{"formula": "ScHfCoSi2", "sg": "C2/m", "xc": "DFT-r2SCAN", "sizes of spin moments (with spin-orbit coupling, Co) [μB]": 0.63, "net spin moment (with spin-orbit coupling) [μB per formula unit]": 0.52}
{"formula": "margarosanite (Ca2PbSi3O9)", "xc": "DFT-r2SCAN", "elastic constant (C24) [GPa]": 2.2, "elastic constant (C25) [GPa]": -7.4, "elastic constant (C26) [GPa]": -7.5, "elastic constant (C34) [GPa]": 8.2, "elastic constant (C35) [GPa]": -0.2, "elastic constant (C36) [GPa]": 0.7}
{"formula": "CrGeON", "sg": "Pmc2_1, #26", "xc": "DFT-r2SCAN", "density [g/cm³]": 5.37}
{"formula": "Zr3Fe8Ir", "sg": "R3m, #160", "xc": "DFT-r2SCAN", "nearest neighbours (Fe–Fe) [Å]": 2.45, "nearest neighbours (Zr–Fe) [Å]": 2.80, "nearest neighbours (Fe–Ir) [Å]": 2.85}
{"formula": "Sc2PtIn", "sg": "P4/mmm", "xc": "DFT-r2SCAN", "states at the Fermi level per eV per atom of its element (Sc 3d)": 0.89, "states at the Fermi level per eV per atom of its element (Pt 5d)": 0.31, "states at the Fermi level per eV per atom of its element (In 5s)": 0.039, "states at the Fermi level per eV per atom of its element (In 5p)": 0.37}
{"formula": "Ta5Nb4Pd", "sg": "P4/mmm, #123", "xc": "DFT-r2SCAN", "mean Bader basin volume (Ta) [Å³]": 18.0, "mean Bader basin volume (Nb) [Å³]": 16.9, "mean Bader basin volume (Pd) [Å³]": 19.4}
{"formula": "Tl3AtBr2", "sg": "Immm, #71", "xc": "r²SCAN+rVV10", "electrons per atom (filled shells, Tl 6s)": 2.0, "band centre from the valence band top (filled shells, Tl 6s) [eV]": -4.39, "electrons per atom (filled shells, Tl 6p)": 0.9, "electrons per atom (filled shells, At 6p)": 5.1, "band centre from the valence band top (filled shells, At 6p) [eV]": -1.67, "electrons per atom (filled shells, Br 4p)": 5.4}
{"formula": "NaCuCrSe3", "sg": "P2_1/m, #11", "xc": "DFT-r2SCAN", "nearest neighbours (Cu–Se) [Å]": 2.36, "nearest neighbours (Cr–Se) [Å]": 2.54, "nearest neighbours (Na–Se) [Å]": 3.01}